Simulation summary

According to r2SCAN+rVV10, orthorhombic SiSe₂ (010)/cubic Ge (110), coincidence cell 2 has an ideal work of separation (W_sep) of 0.143 J/m2, a d_min (film–substrate) of 3.23 Å and an interface dipole potential of -0.466 eV.

At the r2SCAN+rVV10 level, PtSe₂/PtSeTe bilayer shows an interface binding energy of 15.1 meV/Å², an interlayer distance of 3.58 Å and an interface dipole energy of 0.197 eV.

At the r2SCAN level, the GaN/Si₀.₇Er₀.₃O₁.₅₉N₀.₁₈ interface (remark: a learned potential made the glass) shows a density of the insulating layer of 4.23 g/cm^3 and an electronic contribution to the insulator's dielectric constant of 2.75.

According to r2SCAN+rVV10 with HSE06 band edges, I-4 ZnAl2Te4(001) on Pm-3m BaSnO3(110), fit 4 has a valence band offset (film relative to the substrate) of 2.74 eV and a conduction band offset (film relative to the substrate) of 2.35 eV.

According to r2SCAN+rVV10, Rh(001) on ZnTiO3(0001) (ilmenite structure) (remark: this method failed a lab check: a work of adhesion's change between two substrates) has a separation work of 1.41 J/m2, an effective work of adhesion min(W_sep, 2γ_metal) of 1.41 J/m2 and a Young's contact angle of 123 degrees.

According to r2SCAN+rVV10, tetragonal AgGaS₂ (110)/tetragonal ZnF₂ (110) has an ideal work of separation (W_sep) of 0.595 J/m2, a d_min (film–substrate) of 1.95 Å and an interface dipole potential of -0.0724 eV.

According to r2SCAN+rVV10, AlB2-type YSi₂ (10-11)/wurtzite-derived Zn₂PN₃ (100) (remark: this method failed a lab check: work of separation) has an ideal work of separation (W_sep) of 1.48 J/m2.

According to r2SCAN+rVV10, L12 Ni₃Si (111)/hexagonal MoSe₂ (0001), coincidence cell 2 (remark: this method failed a lab check: work of separation) has an ideal work of separation (W_sep) of 1.06 J/m2.

At the HSE06 + SOC level, the Ge/Sn₀.₀₆₂₅Ge₀.₉₃₇₅ interface grown on Si₀.₇₅Ge₀.₂₅(110) shows a conduction band offset (second layer relative to the first layer) of -0.187 eV, a valence band offset (first layer relative to the second layer) of -0.131 eV, a calculated bandgap of the first layer of 0.432 eV and a calculated bandgap of the second layer of 0.114 eV.

At the HSE06 + SOC level, the Mg₀.₇₅Zn₀.₂₅S/ZnSe₀.₃₇₅S₀.₆₂₅ interface grown on Zn₀.₆₈₇₅Cd₀.₃₁₂₅S(110) shows a conduction band offset (second layer relative to the first layer) of -0.365 eV, a valence band offset (first layer relative to the second layer) of -1.00 eV, a calculated bandgap of the first layer of 4.14 eV and a calculated bandgap of the second layer of 2.77 eV.

According to r2SCAN+rVV10, F-43m ZnTe(100) on I-4 ZnIn2Te4(100), fit 2 has an ideal work of separation (W_sep) of 1.25 J/m2, a d_min (film–substrate) of 2.58 Å and an interface dipole potential of 0.446 eV.

At the r2SCAN+rVV10 with HSE06 band edges level, cubic ZnSe (110) on tetragonal BaTiO₃ (110) shows a valence band offset (film relative to the substrate) of 2.63 eV and a conduction band offset (film relative to the substrate) of 1.69 eV.

According to r2SCAN+rVV10, orthorhombic TiGe₂ (010)/tetragonal WSi₂ (110) has an ideal work of separation (W_sep) of 2.73 J/m2, a d_min (film–substrate) of 2.48 Å and a junction contact potential of 0.289 eV.

According to r2SCAN+rVV10 with HSE06 band edges, cubic Si (100) on defect chalcopyrite ZnIn₂Se₄ (100) has a valence band offset (film relative to the substrate) of 0.764 eV and a conduction band offset (film relative to the substrate) of 0.0634 eV.

At the r2SCAN level, 211 MAX phase V₂AlC shows a compression modulus of 186 GPa. Experiment gives V2AlC (P63/mmc) a bulk modulus of 201 GPa (MAX phase).

According to r2SCAN+rVV10 with HSE06 band edges, monoclinic ScTaO₄ (010) with an orthorhombic MoP₂ (010) overlayer (remark: this method failed a lab check: a barrier's change between two metals on one substrate) has a Schottky barrier to the conduction band of 1.78 eV and a Schottky barrier to the valence band of 4.01 eV.

At the r2SCAN+rVV10 level, Pa-3 PtP2(100) on P63/mmc MoSe2(0001) shows an ideal work of separation (W_sep) of 0.360 J/m2, a d_min (film–substrate) of 3.13 Å and an interface dipole potential of 0.224 eV.

According to r2SCAN+rVV10, Im-3m V(110) on P4/nmm AgLaOS(102) has a d_min (film–substrate) of 1.98 Å and an interface dipole potential of 1.59 eV.

At the r2SCAN+rVV10 level, Pnma Fe3C(110) on R-3m RbYS2(10-14) (remark: this method failed a lab check: work of separation) shows an ideal work of separation (W_sep) of 1.35 J/m2.

According to r2SCAN+rVV10, D03 Fe₃Al (111)/InSe (0001) [P6₃/mmc] has a d_min (film–substrate) of 2.32 Å and an interface dipole potential of -1.56 eV.

At the r2SCAN+rVV10 level, CaFe2O4-type SrY₂O₄ (100)/cubic Ge (111), coincidence cell 3 shows an ideal work of separation (W_sep) of 0.959 J/m2, a d_min (film–substrate) of 1.88 Å and an interface dipole potential of -2.67 eV.

According to r2SCAN+rVV10 with HSE06 band edges, P63/mmc Ru(10-11) on F-43m BN(110) (remark: this method failed a lab check: a barrier's change between two metals on one substrate) has a Schottky barrier to the conduction band of 3.12 eV and a Schottky barrier to the valence band of 2.67 eV.

According to HSE06 with r2SCAN's spin-orbit shift, CdBr2 on MoTe2 has a calculated bandgap of the bottom layer of 1.37 eV and a calculated bandgap of the top layer of 4.38 eV.

At the r2SCAN+rVV10 level, Fm-3m Pt(100) on Pa-3 PdSb2(100) shows an ideal work of separation (W_sep) of 3.04 J/m2, a d_min (film–substrate) of 2.56 Å and a junction contact potential of 1.11 eV.